Calculated properties

Task: estimate the GGA-PBE result for 2H-LiNbS2 (space group P63/mmc).
Answer: computed direct band gap 1.564 eV